First-principles data

Ba$_{2}$AlSi$_{3}$ (#44); PET-OMat-S (machine-learned potential) (remark: without LO-TO splitting); highest phonon wavenumber at q = 0 (without LO–TO splitting): 372 cm⁻¹
orthorhombic Cu2GeSe3 (Imm2), +1% biaxial strain in the (001) plane, other dimensions held; PBEsol (remark: without LO-TO splitting); highest phonon wavenumber at q = 0 (without LO–TO splitting): 255 cm⁻¹
Hf2ZrTa3Cr6 (Cmmm); r2SCAN (remark: without LO-TO splitting); highest phonon wavenumber at q = 0 (without LO–TO splitting): 248 cm⁻¹
Cu$_{2}$Ag$_{5}$ (#12); PBEsol (remark: without LO-TO splitting); highest phonon wavenumber at q = 0 (without LO–TO splitting): 188 cm⁻¹
dicobalt boride (#12); SevenNet-0 (machine-learned potential) (remark: without LO-TO splitting); highest phonon wavenumber at q = 0 (without LO–TO splitting): 701 cm⁻¹
cobalt diboride (#194), with the lattice vectors of RuB$_{2}$; HSE06 (remark: without LO-TO splitting); highest phonon wavenumber at q = 0 (without LO–TO splitting): 584 cm⁻¹
CaYSeS (#160), under +1.2% shear between [0001] and [1$\bar{1}$00]; HSE06 (remark: without LO-TO splitting); highest phonon wavenumber at q = 0 (without LO–TO splitting): 281 cm⁻¹
omega-phase titanium, -1.2% uniaxial strain parallel to [1$\bar{1}$00]; GFN1-xTB (tight binding) (remark: without LO-TO splitting); highest phonon wavenumber at q = 0 (without LO–TO splitting): 289 cm⁻¹
Mg$_{2}$Pd$_{2}$Al (#71), +1% uniaxial strain parallel to [001]; r2SCAN (remark: without LO-TO splitting); highest phonon wavenumber at q = 0 (without LO–TO splitting): 373 cm⁻¹
Ba3PtO4 (I4/mmm); PBEsol (remark: without LO-TO splitting); highest phonon wavenumber at q = 0 (without LO–TO splitting): 627 cm⁻¹
Ba$_{2}$IrCu (#160), P = 0.5 GPa; r2SCAN (remark: without LO-TO splitting); highest phonon wavenumber at q = 0 (without LO–TO splitting): 189 cm⁻¹
LaMn$_{2}$SbAs (#63); r2SCAN (remark: doubtful; without LO-TO splitting); highest phonon wavenumber at q = 0 (without LO–TO splitting): 223 cm⁻¹